formula & system & method & remark & result \\
\hline
dimer-reconstructed Si0.5Ge0.5(100) bearing OH on Si and H on Ge in all dimers, in an alternating left-right pattern along the row & Al atom (in C2H6Al; bonded to 2 C, and to O of the surface) of reacted AlMe3 (split into C2H7AlO (with OH from the slab, with no bond to the surface) and CH3 (on Si)), 0.82 nm⁻² coverage & HSE06 ΔSCF on r²SCAN+rVV10 geometries & not checked against measurements; one random arrangement of the alloy; other products may be lower & core-level Al 2p3/2 binding-energy shift (relative to Al bonded to 3 C in gaseous AlMe3) -1.48 eV \\
fluorinated m-HfO2(-111) slab with 18.3 F atoms per nm² of surface & Al atom (bonded to 2 C, and to F of the surface) of intact adsorbed AlMe3, 0.76 nm⁻² coverage & PBEsol ΔSCF on r²SCAN+rVV10 geometries & not checked against measurements; the surface is metastable, as it has a lower form; partly dissociated, with a bond stretched by over 18%; at best metastable, as a reacted form is lower; a bond of the surface opens & core-level Al 2p3/2 binding-energy shift (relative to Al bonded to 3 C in gaseous AlMe3) 0.92 eV \\
Ge(100)-2×1 surface saturated with H–Ge–Ge–SH dimers, all oriented the same way within a row & Al atom (in C2H6Al; bonded to 2 C, and to 2 S of the surface) of the adsorbed product of the step S-H* + AlMe3 → S-AlMe2* + CH4, 0.78 nm⁻² coverage & HSE06 ΔSCF on r²SCAN+rVV10 geometries & not checked against measurements; the product may have lower forms & core-level Al 2p3/2 binding-energy shift (relative to Al bonded to 3 C in gaseous AlMe3) -1.54 eV \\
AlN(0001), with three F for every four top Al atoms & surface Al atom (bonded to F and 3 N; 1.8 Å below the adsorbate-free surface's top heavy atom) beside reacted ZnEt2 (split into C2H5Zn (on F) and C2H5 (on Al)), coverage 1.00 per nm² & PBEsol ΔSCF on r²SCAN+rVV10 geometries & its lab check passed, but had no case like this; the slab has an unscreened polarization field; the slab's own field lowers the top's lines by roughly 0.55 eV against the substrate's; other products may be lower & core-level Al 2p3/2 binding-energy shift (relative to the substrate's own line) -0.05 eV \\
clean amorphous Al2O3 surface & surface Al atom (bonded to 3 O, and to C of the adsorbate; 0.1 Å below the adsorbate-free surface's top heavy atom) beside intact adsorbed GaMe3, 0.90 nm⁻² coverage & HSE06 ΔSCF on r²SCAN+rVV10 geometries & its lab check passed, but had no case like this; one small patch, and a learned potential made the glass; partly dissociated, with a bond stretched by over 18%; at best metastable, as a reacted form is lower & core-level Al 2p3/2 binding-energy shift (relative to the substrate's own line) -0.75 eV \\
amorphous Si3N4 surface with F and NH densities of 4.3 and 4.3 nm⁻², respectively & Al atom (bonded to 2 C and Cl, and to N of the surface) of intact adsorbed AlMe2Cl, 0.86 nm⁻² coverage & PBEsol ΔSCF on r²SCAN+rVV10 geometries & not checked against measurements; one small patch, and a learned potential made the glass; the surface is metastable, as it has a lower form & core-level Al 2p3/2 binding-energy shift (relative to Al bonded to 2 C and Cl in gaseous AlMe2Cl) -2.70 eV \\
bare Co(0001) slab & Al atom (in AlCl2; bonded to 2 Cl, and to 3 Co of the surface) of the adsorbed product of the step AlCl3 → AlCl2* + Cl*, 1.19 nm⁻² coverage & PBEsol ΔSCF on r²SCAN+rVV10 geometries & not checked against measurements; the product may have lower forms & core-level Al 2p3/2 binding-energy shift (relative to Al bonded to 3 Cl in gaseous AlCl3, after adding the adsorbate-free surface's work function) -3.89 eV \\
bare Pd(111) slab & Al atom (in C2H5Al; bonded to C, and to 3 Pd of the surface) of reacted AlEt3 (split into C2H5Al (on Pd) and 2 × C2H5 (on Pd)), 0.95 nm⁻² coverage & r²SCAN ΔSCF on r²SCAN+rVV10 geometries & not checked against measurements; other products may be lower & core-level Al 2p3/2 binding-energy shift (relative to Al bonded to 3 C in gaseous AlEt3, after adding the adsorbate-free surface's work function) -1.41 eV; initial-state part of the Al 2p3/2 shift (relative to Al bonded to 3 C in gaseous AlEt3, after adding the adsorbate-free surface's work function) 1.73 eV; final-state (screening) part of the Al 2p3/2 shift (relative to Al bonded to 3 C in gaseous AlEt3, after adding the adsorbate-free surface's work function) -3.14 eV \\
OH-terminated amorphous SiO2 (4.1 OH nm⁻²) & Al atom (in C4H10AlO; bonded to O and C, and to 2 O of the surface) of the adsorbed product of the step O-H* + AlMe2(OiPr) → O-AlMe(OiPr)* + CH4, 0.69 nm⁻² coverage & r²SCAN ΔSCF on r²SCAN+rVV10 geometries & not checked against measurements; one small patch, and a learned potential made the glass; the surface is metastable, as it has a lower form; the product may have lower forms & core-level Al 2p3/2 binding-energy shift (relative to Al bonded to O and 2 C in gaseous AlMe2(OiPr)) 0.18 eV; initial-state part of the Al 2p3/2 shift (relative to Al bonded to O and 2 C in gaseous AlMe2(OiPr)) 0.75 eV; final-state (screening) part of the Al 2p3/2 shift (relative to Al bonded to O and 2 C in gaseous AlMe2(OiPr)) -0.57 eV \\
bare Cu(111) slab & Al atom (in CH3Al; bonded to C, and to 3 Cu of the surface) of the adsorbed product of the step AlMe2* → AlMe* + Me* (earlier: AlMe3 monomer dissociates at its bond to Me), 1.14 nm⁻² coverage & RPBE ΔSCF on r²SCAN+rVV10 geometries & not checked against measurements; the product may have lower forms & core-level Al 2p3/2 binding-energy shift (relative to Al bonded to 3 C in gaseous AlMe3, after adding the adsorbate-free surface's work function) -1.94 eV \\